DFT results

EtSH adsorbed on AlN(10-10), with one F on each top Al and one H on each top N, coverage 1.08 per nm², intact
functional: ωB97M-V//r2SCAN+rVV10
remark: not checked against measurements
adsorption energy (negative if bound): -0.68 eV

AsH₃* on hexagonal La₂O₃(0001) hydroxylated to 10.0 OH per nm², not dissociated, surface concentration 0.83E14 cm-2
functional: r2SCAN+rVV10
remark: not checked against measurements; one of several forms of this termination; the surface is metastable, as it has a lower form; a bond of the surface opens
adsorption energy (negative if bound): -0.38 eV

Cu(dmap)2 adsorbed on Al-terminated θ-CuAl2(001) precovered with 2.7 CH3CH(CH2)CH3 per nm², 1.83 nm² cell, dmap: 1-dimethylamino-2-propoxide
functional: optB88-vdW//rev-vdW-DF2
remark: the same calculation in rev-vdW-DF2 missed its lab check on clean surfaces; the surface itself rearranges; the layer rearranges into a higher form than its reference, and a lower one may exist; the search may have missed a lower arrangement of the layer
adsorption energy (negative if bound): -4.55 eV

NiCp2 adsorbed on Ni/Si-terminated NiSi(111) precovered with 7.8 Ni per nm², in-plane cell area 1.54 nm²
functional: RPBE//rev-vdW-DF2
remark: the same calculation in rev-vdW-DF2 missed its lab check on clean surfaces; an adsorbate's ring lies on the surface, and has nearly left its metal
adsorption energy (negative if bound): -1.05 eV

Al(CH₃)₃* on Al-terminated Al₃Ti(110) precovered by N(CH₃)₂* at 3.6 nm⁻², in-plane cell area 1.4 nm²
functional: RPBE//rev-vdW-DF2
remark: the same calculation in rev-vdW-DF2 missed its lab check on clean surfaces; an adsorbed state may be short-lived; it may split as it lands
adsorption energy (negative if bound): 0.26 eV

SiH2Cl2 adsorbed on bare GaSb(110), coverage 0.63 per nm², intact
functional: RPBE-D3//r2SCAN+rVV10
remark: the same calculation in r2SCAN+rVV10 missed its lab check; at best metastable, as a reacted form is lower in r2SCAN+rVV10
adsorption energy (negative if bound): -0.39 eV

GeH₄ on hydroxyl-covered rutile SnO₂ (110) with μ1-OH and bridging OH densities of 4.7 and 4.7 nm⁻², respectively, not dissociated, surface concentration 0.78E14 cm-2
functional: ωB97M-V//r2SCAN+rVV10
remark: not checked against measurements; depends on the slab's thickness
adsorption energy (negative if bound): -0.27 eV

Ni(Me-amd)2 adsorbed on Al/Ni-terminated NiAl(110) precovered with 7.3 CH3 per nm², 1.64 nm² cell, Me-amd: N,N'-dimethylacetamidinate
functional: r2SCAN+rVV10//rev-vdW-DF2
remark: the same calculation in rev-vdW-DF2 missed its lab check on clean surfaces; the surface itself rearranges; a bond is so stretched that an adsorbate may be little more than its pieces; the layer rearranges into a higher form than its reference, and a lower one may exist
adsorption energy (negative if bound): -1.33 eV
change in adsorption energy from the clean surface (positive if weaker): 2.12 eV